First-principles data

| Compound | System | Functional | Remark | Mean adsorption energy per H atom (H taken from gaseous ½ H2, negative if exothermic) [eV] |
|---|---|---|---|---|
| layer of atomic H on the Al-terminated γ-TiAl(110) surface | indices of the four-atom cell, 10.2 H atoms/nm² | r²SCAN+rVV10 on rescaled rev-vdW-DF2 geometries | the same calculation in rev-vdW-DF2 missed its lab check on pure metals; the slab may have a lower magnetic state | -0.44 |
| layer of atomic H on the Rh(100) surface | H coverage of 15.5 atoms/nm² | r²SCAN+rVV10 on rescaled rev-vdW-DF2 geometries | the same calculation in rev-vdW-DF2 missed its lab check on pure metals | -0.58 |
| layer of atomic H on the Cu(100) surface | H coverage of 15.4 atoms/nm² | r²SCAN+rVV10 on rescaled rev-vdW-DF2 geometries | the same calculation in rev-vdW-DF2 missed its lab check on pure metals | -0.15 |
| layer of atomic H on the Ru(10-11) surface | H coverage of 15.1 atoms/nm² | r²SCAN+rVV10 on rescaled rev-vdW-DF2 geometries | the same calculation in rev-vdW-DF2 missed its lab check on pure metals | -0.62 |